First-principles data

The reaction C4H9S* → C4H9* + S* at a full inhibitor layer of butanethiol (bound by BuSH → C4H9S* + ½ H2; 7.0 per nm²) on clean Rh(111) (0.99 nm² cell) was studied in transition-state theory on optB88-vdW//r2SCAN+rVV10 (remark: r2SCAN+rVV10 missed its lab check on layers' densities and losses; a lower path may exist; its electronic state is in doubt; r2SCAN+rVV10's magnetism here may be an artefact; the loss may only thin the layer; the product can fall back, so it assumes a further step that takes 1 s; the products may lie far above their lowest places; with estimated vibrations), where its log10 of the net turnover frequency in s⁻¹ at 150 °C, neglecting competing reactions equals -15.4, its log10 of the net turnover frequency in s⁻¹ at 250 °C, neglecting competing reactions equals -12.6, its log10 of the net turnover frequency in s⁻¹ at 350 °C, neglecting competing reactions equals -10.7 and its log10 of the net turnover frequency in s⁻¹ at 450 °C, neglecting competing reactions equals -9.3.

The reaction O-H* + HfCpCl3 → O-HfCl3* + CpH (HfCpCl3 = trichloro(cyclopentadienyl)hafnium) at a full inhibitor layer of butanethiol (bound by BuSH + OH* → C4H9S* + H2O; 3.3 per nm²), less one molecule per cell, on amorphous HfO2 surface bearing 6.7 OH groups per nm² (1.19 nm² cell, gas at 10 Pa) was studied in transition-state theory on HSE06-D3(BJ)//r2SCAN+rVV10 (remark: not checked against measurements; one patch of a glass that a learned potential made; with estimated vibrations), where its log10 of the net turnover frequency in s⁻¹ at 150 °C, neglecting competing reactions equals -7.0, its log10 of the net turnover frequency in s⁻¹ at 250 °C, neglecting competing reactions equals -3.3 and its log10 of the net turnover frequency in s⁻¹ at 350 °C, neglecting competing reactions equals -1.5.

The reaction AlEt3 → C6H14Al* + H* (by C-H scission; AlEt3 = triethylaluminium) at a full inhibitor layer of butanethiol (bound by BuSH → C4H9S* + ½ H2; 6.1 per nm²) on clean W(110) (1.48 nm² cell, gas at 10 Pa) was studied in transition-state theory on optB88-vdW//r2SCAN+rVV10 (remark: not checked against measurements; from a constrained structure, not a true saddle; the final products' energy is unknown; with estimated vibrations), where its log10 of the net turnover frequency in s⁻¹ at 150 °C, neglecting competing reactions equals -42.1, its log10 of the net turnover frequency in s⁻¹ at 250 °C, neglecting competing reactions equals -34.7 and its log10 of the net turnover frequency in s⁻¹ at 350 °C, neglecting competing reactions equals -29.6.

Within transition-state theory on rev-vdW-DF2//r2SCAN+rVV10, the reaction [C6H6N]* + Ru(tmm)(CO)3 → [C6H6N]Ru(tmm)(CO)2* + CO (Ru(tmm)(CO)3 = tricarbonyl(trimethylenemethane)ruthenium) at a full inhibitor layer of aniline (bound by aniline → C6H6N* + H*; 2.7 per nm²) on bare a-Al2O3 (1.11 nm² cell, gas at 10 Pa) (remark: not checked against measurements; an unconfirmed saddle; one patch of a glass that a learned potential made; with estimated vibrations) is found to have a log10 of the net turnover frequency in s⁻¹ at 150 °C, neglecting competing reactions of -15.9, a log10 of the net turnover frequency in s⁻¹ at 250 °C, neglecting competing reactions of -12.8 and a log10 of the net turnover frequency in s⁻¹ at 350 °C, neglecting competing reactions of -10.7.

Within transition-state theory on optB88-vdW//r2SCAN+rVV10, the reaction [C6H6N]* + SiH3(NSi2H6) → NSi2H6* + [C6H6N]SiH3 at a full inhibitor layer of aniline (bound by aniline → C6H6N* + ½ H2; 5.4 per nm²), less one molecule per cell, on clean Cu(111) (1.48 nm² cell, gas at 10 Pa) (remark: not checked against measurements; a higher saddle may lie on the way; from a constrained structure, not a true saddle; other bonds change too; the by-product is still bonded; the top may be a constrained point on the way into the layer; with estimated vibrations) is found to have a log10 of the net turnover frequency in s⁻¹ at 150 °C, neglecting competing reactions of -27.2, a log10 of the net turnover frequency in s⁻¹ at 250 °C, neglecting competing reactions of -22.0 and a log10 of the net turnover frequency in s⁻¹ at 350 °C, neglecting competing reactions of -18.4.

Within transition-state theory on optB88-vdW//r2SCAN+rVV10, the reaction C2F3O* → CF3* + CO* at a full inhibitor layer of CF3COOH (bound by CF3COOH → C2OF3* + O* + ½ H2; 3.9 per nm²) on clean Mo(110) (1.54 nm² cell) (remark: r2SCAN+rVV10 missed its lab check on layers' densities and losses; faster ways of decomposing weren't searched; the product can fall back, so it assumes a further step that takes 1 s; the products may lie far above their lowest places; with estimated vibrations) is found to have a log10 of the net turnover frequency in s⁻¹ at 150 °C, neglecting competing reactions of -15.3.

The reaction O-H* + Ru(EtCp)2 → O-Ru(EtCp)* + EtCpH (Ru(EtCp)2 = bis(ethylcyclopentadienyl)ruthenium) at a full inhibitor layer of pyridine (bound by pyridine → C5H4N* + H*; 2.0 per nm²) on OH-terminated a-MoO3 (4.1 OH/nm²) as a model for molybdenum native oxide (1.46 nm² cell, gas at 10 Pa) was studied in transition-state theory on optB88-vdW//r2SCAN+rVV10 (remark: not checked against measurements; a higher saddle may lie on the way; a structure isn't fully relaxed; its electronic state is in doubt; no saddle was found; one patch of a glass that a learned potential made; the products lie above the transition state; with estimated vibrations), where its log10 of the net turnover frequency in s⁻¹ at 150 °C, neglecting competing reactions equals -7.8, its log10 of the net turnover frequency in s⁻¹ at 250 °C, neglecting competing reactions equals -4.9 and its log10 of the net turnover frequency in s⁻¹ at 350 °C, neglecting competing reactions equals -3.4.

The reaction Hf(NMe2)4 → C8H23HfN4* + H* (by C-H scission; Hf(NMe2)4 = tetrakis(dimethylamido)hafnium) at a full inhibitor layer of 3-hexyne (bound by hexyne → C6H9* + H*; 2.6 per nm²), less one molecule per cell, on bare TiSi2(001) in the C54 phase (1.57 nm² cell, gas at 10 Pa) was studied in transition-state theory on r2SCAN+rVV10 (remark: not checked against measurements; assumes that the H is carried off; from a constrained structure, not a true saddle; the slab has a lower form; with estimated vibrations), where its log10 of the net turnover frequency in s⁻¹ at 250 °C, neglecting competing reactions equals -0.8 and its log10 of the net turnover frequency in s⁻¹ at 350 °C, neglecting competing reactions equals -1.8.